DFT results

* monoclinic NaLiV$_{2}$O$_{6}$ (#15): r²SCAN electron effective mass along the c axis 2.0 m₀, electron effective mass along [010] 7.2 m₀, effective electron mass along a* 10 m₀
* rhombohedral Ba$_{2}$PbB$_{6}$O$_{12}$ (#148): r²SCAN effective mass of electrons in the (001) plane 1.5 m₀, electron effective mass along the c axis 1.3 m₀
* orthorhombic CsTaB$_{2}$O$_{6}$ (#31): r²SCAN electron effective mass along [010] 0.54 m₀, electron effective mass along the c axis 0.89 m₀, electron effective mass along a 1.3 m₀
* tetragonal LaPaN$_{2}$Te (#107): r²SCAN effective mass of electrons in the (001) plane 4.0 m₀, electron effective mass along the c axis 0.67 m₀